crystal, space group, method, reflectivity (450 nm) [%], reflectivity (550 nm) [%], reflectivity (633 nm) [%], reflectivity (650 nm) [%]
SrNi2Cu, "R3m, no. 160", r²SCAN, 53, 54, 53, 53